First-principles data

Sr3AsClBr2 (P4/mmm), -0.5% biaxial strain in the (001) plane by LAK -> atomic volume 34.3 Å³/atom